Calculated properties

Sc4RuPd2Zn (R-3m) was studied in r2SCAN (remark: doubtful: the k-mesh, or the interpolation on it, may be too coarse), where its mean density of states in a window of roughly ±0.2 eV centred on EF equals 0.532 states/eV per atom.

KNaNb2Se6 (Pmm2) was studied in PBEsol, where its mean density of states in a window of roughly ±0.2 eV centred on EF equals 0.123 states/eV per atom.

VRh3 (Pm-3m) (+0.8% biaxial strain in the (001) plane) was studied in vdW-DF-C09 (remark: doubtful: the average over energy may be far from the value at the Fermi level itself, and can even change the other way), where its mean density of states in a window of roughly ±0.2 eV centred on EF equals 0.602 states/eV per atom.

V6MoFe (P4/mmm) (+2.4% biaxial strain in the (001) plane) was studied in r2SCAN, where its mean density of states in a window of roughly ±0.2 eV centred on EF equals 1.029 states/eV per atom and its average in-plane normal stress (+ tensile, − compressive) equals 8.100 GPa.